{"formula": "gaseous BFCl2⁻", "case": "doublet, anion of: dichlorofluoroborane", "xc": "ωB97X-D3(BJ)", "B-F internuclear distance [Å]": 1.380, "B–Cl interatomic distance (central atom to ligand) [Å]": 1.885, "∠Cl–B–Cl [degrees]": 111, "angle between the B–Cl and B–F bonds [degrees]": 111}